formula & case & method & remark & shortest W-H bond distance [Å] & longest W–H bond [Å] & min. W-W bond distance [Å] & maximum bond distance r_max(W–W) [Å] & substrate–adsorbate bond distance d(W–C) [Å] \\
\hline
adsorbate-free W(110) & surface W atom (bonded to 2 H and 10 W, and to C of the adsorbate; level with the adsorbate-free surface's top heavy atom) beside reacted Hf(NMe2)4 (split into C8H23HfN4 (on W) and H (on W)), coverage 0.88 per nm² & r2SCAN+rVV10 & other products may be lower & 2.04 & 2.14 & 2.70 & 3.15 & 2.44 \\